Simulation summary

solid C4ClF10Sb (SMILES FC(F)(F)[C](F)(F)[Sb]([Cl])[C](F)(F)C(F)(F)F) (molecular solid, space group: P21/c, formula units per primitive cell: 4) was studied in PBE0-D4//rev-vdW-DF2 (remark: the same calculation in rev-vdW-DF2 missed its lab check on differences between like compounds; the crystal's bond lengths may be wrong, to judge by measurements), where its electronic energy change on sublimation (no vibrational terms) equals 65.1 kJ/mol, its ΔH_sub(298 K) equals 60.5 kJ/mol and its dispersion component (D4) of the static energy of sublimation equals 71.9 kJ/mol.
A Nb–vacancy defect pair (Nb(Zr)–V(Zr)) in rock salt ZrN (space group Fm-3m) (at the energy minimum of the migration path) was studied in PBEsol (remark: a rival form or path lies close; not checked against measurements), where its minimum principal component of the elastic dipole tensor (positive = expansive) equals -9.8 eV, its median of the three elastic dipole tensor eigenvalues (positive when the crystal tends to expand) equals -9.5 eV and its maximum eigenvalue of the elastic dipole tensor P_ij (positive = expansive) equals -9.5 eV.
Interstitial P in NbSi2 (space group P6222) (most stable site, P next to 4 Si and 4 Nb) was studied in r2SCAN (remark: rough, from a coarse k-mesh), where its trace of the relaxation volume tensor equals 15.5 Å3.
Within PBEsol ΔSCF on r²SCAN+rVV10 geometries, a surface Ga atom (bonded to H and 3 O; 0.2 Å below the adsorbate-free surface's top heavy atom) beside reacted B2H6 (split into B2H5 (on O) and H (on Ga)) on clean β-Ga₂O₃(010) surface (0.73 nm⁻² coverage) (remark: its lab check passed, but had no case like this; the surface is metastable, as it has a lower form; its calibration, in a metal, may not carry over; other products may be lower) is found to have a Ga 2p3/2 binding energy (referenced to the vacuum level of the adsorbate-free surface, calibrated to one measured line) of 1122.56 eV.